HSE06 gives a nearest-neighbor Sr_Hf–Hᵢ pair in monoclinic hafnium oxide (charge 0, spin 1/2, about C1 symmetry, nucleus: Hf with 7 O at 2.03 to 2.28 Å, 3.91 Å from the atom with the most spin) (remark: this charge is never the stable one) a net unpaired spin inside the atomic Voronoi polyhedron of 0.006 electrons, an atomic p spin population ρp (PAW sphere) of 0.002 electrons and a d-orbital spin population in the atom's PAW sphere of 0.004 electrons. r²SCAN on HSE06 geometries gives a nearest-neighbor N_Si–S_Si pair in Si (silicon) (charge 0, spin 1/2, about C3v symmetry, nucleus: Si with 4 Si at 2.35 to 2.38 Å, 3.8 Å from the atom with the most spin, mean of 6 alike) (remark: the cell is far too small for this state; sensitive to the k-mesh) a net unpaired spin inside the atomic Voronoi polyhedron of 0.011 electrons. HSE06 predicts that a nearest-neighbor B_Si–Mg_Si pair in 4H-silicon carbide (4H polytype, charge 0, spin 3/2, on the quasi-cubic site of Si and the quasi-cubic site of Si, about C1 symmetry, nucleus: Si with 4 C at 1.88 to 1.90 Å, 1.88 Å from the atom with the most spin) (remark: the ground state is unsure) has a net unpaired spin inside the atomic Voronoi polyhedron of 0.006 electrons, a PAW-sphere s spin population of the atom of -0.004 electrons, an atomic p spin population ρp (PAW sphere) of -0.005 electrons and a d-orbital spin population in the atom's PAW sphere of 0.011 electrons. r²SCAN on HSE06 geometries gives a nearest-neighbor W_Hf–Vac_Hf pair in HfZrO₄ (HZO) [Pc] (polar orthorhombic phase, Hf and Zr in alternate (001) planes, charge -1, spin 1/2, about C1 symmetry, nucleus: Hf with 7 O at 2.02 to 2.29 Å, 3.26 Å from the atom with the most spin) (remark: this charge is never the stable one) a net unpaired spin inside the atomic Voronoi polyhedron of -0.002 electrons.